Simulation summary

* RbCu3OSe [P3m1]: GGA-PBEsol bulk modulus 20 GPa
* NaICl2 [C2/c], +1% biaxial strain parallel to (001): r²SCAN atomic volume 31 Å^3/atom